| crystal | symmetry | system | method | remark | result |
|---|---|---|---|---|---|
| Mg1 P2 Si1 | Pna2$_{1}$, #33 | antisite silicon on the magnesium sublattice | r2SCAN with HSE06 band edges | further charges may be stable | number of unpaired spins in charge state +2 0.00; number of unpaired spins in charge state +1 1; number of unpaired spins in charge state 0 0.00 |
| wurtzite GaN | - | interstitial fluorine atom paired with a lithium dopant on a gallium site | DFT (r2SCAN) | Li_Ga–F_i(0) can rearrange into a lower defect; Li_Ga–F_i can rearrange into a lower defect; F_i can rearrange into a lower defect | pair binding energy for Li$_{\mathrm{Ga}}$′ + F$_{\mathrm{i}}^{•}$ -> (Li$_{\mathrm{Ga}}$-F$_{\mathrm{i}}$)$^{×}$ (positive if bound) 2.29 eV |
| chalcopyrite CdSnP2 | I-42d | Sb on Sn's site, in the growth that favours it most | r2SCAN+rVV10 with HSE06 band edges | - | ΔE$_{f}$(q = +1) with the Fermi energy at the VBM 0.27 eV; ΔE$_{f}$(q = 0) with the Fermi energy at the VBM 1.46 eV; ΔE$_{f}$(q = -1) with the Fermi energy at the VBM 2.94 eV |
| C2 Si1 V4 | Cmcm, #63 | neutral silicon vacancy, Si-rich | DFT (r2SCAN) | - | defect formation energy without geometry optimisation 2.37 eV; variation of the total magnetic moment 0.0 μ_B |
| calcium indium gallium nitride (Ca$_{2}$InGaN$_{2}$) | P4mm, #99 | (001)-oriented surface, Ca-terminated, with N and Ga beneath | DFT (r2SCAN) | - | WF 1.90 eV |
| Y3Ga9Al2 | Immm | (011) surface, ending in half a plane of Ga over Ga and Y | DFT (r2SCAN) | - | shift of the outer Ga atoms toward the vacuum, relative to the slab midplane -0.50 angstrom |
| (01$\bar{1}$) Ca1 Mn4 O15 Si5 surface | P$\bar{1}$, #2 | terminated by a half layer of O, with Mn (out of MnO), O (out of MnO), a half layer of O and Si beneath, from the bulk band edges | r2SCAN+U | - | CBM depth below vacuum 2.56 eV |
| (001) intermetallic YCu$_{2}$ surface | Imma, #74 | terminated by 2 Cu, with Y beneath | DFT (r2SCAN) | - | shift of the outer Cu atoms toward the vacuum, relative to the slab midplane -0.13 angstrom |
| (110) ordered Mg$_{0.25}$Hg$_{0.75}$S surface | P$\bar{4}$3m, #215 | terminated by a half layer of Hg$_{2}$S$_{2}$, with MgHgS$_{2}$ beneath | r2SCAN+rVV10 | - | position of filled surface states above the valence band edge 0.56 eV; isotropic surface stress f (tensile positive) 0.2 N/m |
| cesium gold bromide (Cs$_{2}$AuBr) | P4/mmm, #123 | neutral cesium vacancy, Cs-rich | r2SCAN+rVV10 | - | E$_{f}$ 3.78 eV |
| Mg2PN3 | Cmc21 | N vacancy, site 8b at 0.14 0.2 0.55 | DD-RSH-CAM | further charges may be stable | transition level ε(3+/2+) measured from the VBM 0.58 eV; transition level ε(3+/2+) measured down from the CBM 5.44 eV; transition level ε(2+/1+) measured from the VBM 0.86 eV; transition level ε(2+/1+) measured down from the CBM 5.15 eV; transition level ε(1+/0) measured from the VBM 3.95 eV; transition level ε(1+/0) measured down from the CBM 2.07 eV |
| BAs | F-43m | Ta migration by the interstitial mechanism, zinc-blende, charge 0, unpaired electrons: 1 | hybrid DFT (HSE06) | - | E$_{mig}$ for 3D diffusion 3.17 eV |
| strontium copper fluoride (Sr$_{2}$CuF$_{6}$) | Cmce, #64 | - | DFT (r2SCAN) | - | first-neighbor distance r(Cu–F) 1.89 angstrom; first-neighbor distance r(Sr–F) 2.47 angstrom |
| Cd3ZnTe4 | P-43m | neutral Zn vacancy, Zn-rich | r2SCAN+rVV10 | - | E$_{f}$ 2.66 eV |
| silver copper sulfide (AgCuS) | Pnma, #62 | (001)-oriented surface, S-terminated, with Ag beneath | DFT (r2SCAN) | - | isotropic surface stress f (tensile positive) -0.4 N/m |
| α-NaFeO2-type KBiS$_{2}$ | - | antisite sulfur on the bismuth sublattice, in the growth that favours it most | r2SCAN+rVV10 with HSE06 band edges | further charges may be stable | ΔE$_{f}$(q = +1) with the Fermi energy at the VBM 0.59 eV; ΔE$_{f}$(q = 0) with the Fermi energy at the VBM 1.75 eV; ΔE$_{f}$(q = -1) with the Fermi energy at the VBM 2.81 eV |
| monoclinic HfO$_{2}$ | P2$_{1}$/c, #14 | sulfur dopant on an oxygen site paired with an indium dopant on a hafnium site | PBE0 | In_Hf–S_O(+5) can rearrange into a lower defect; In_Hf–S_O(+5) may not be converged; a level of In_Hf–S_O may be missing | transition level ε(5+/3+) measured from the VBM 1.52 eV |
| (10$\bar{1}$) Ba2 Ge1 Se2 Te2 surface | P2$_{1}$/m, #11 | Ba-terminated, with Te beneath | r2SCAN+rVV10 | - | surface formation energy 0.32 J/m² |
| titanium aluminum nitride (Ti$_{2}$AlN) | R3m, #160 | - | DFT (r2SCAN) | - | first-neighbor distance r(Ti–N) 2.07 angstrom; first-neighbor distance r(Ti–Al) 2.82 angstrom |
| cadmium zinc sulfide (Cd$_{2}$ZnS$_{3}$) | Imm2, #44 | fluorine dopant on a sulfur site, site 2b at 0 0.5 0.72 | r2SCAN with HSE06 band edges | further charges may be stable | transition level ε(1+/1-) measured from the VBM 2.24 eV; transition level ε(1+/1-) measured down from the CBM 0.13 eV |
| strontium manganese tin oxide (Sr$_{2}$Mn$_{2}$SnO$_{8}$) | C2/m, #12 | (100)-oriented surface, Sr-terminated, with 4 O beneath | r2SCAN+U | - | surface formation energy 1.03 J/m² |
| ilmenite-type TiSnO3 | R-3 | Ti on Sn's site | r2SCAN+rVV10 with HSE06 band edges | further charges may be stable | E$_{ZPL}$ (hole capture, initial charge +1) 1.28 eV; Franck-Condon shift d$_{FC}$ for capture of a hole by a center of charge +1 0.80 eV; ⟨ħω⟩ (h⁺ capture, initial q = +1) 71 meV; lower bound on the electron–phonon coupling strength (Huang–Rhys S) for hole capture at defect charge +1 11.3; classical barrier height E$_{b}$ for nonradiative h⁺ capture at q = +1 0.07 eV |
| (100) intermetallic HfV$_{2}$Ga$_{4}$ surface | I4/mmm, #139 | terminated by 2 Ga, with HfV$_{2}$ beneath | DFT (r2SCAN) | - | WF 4.52 eV |
| (100) Ba2 O6 Te1 Zn1 surface | Fm$\bar{3}$m, #225 | O-terminated, with 2 Ba beneath, from the bulk band edges | hybrid DFT (HSE06) | - | ionisation energy 4.77 eV |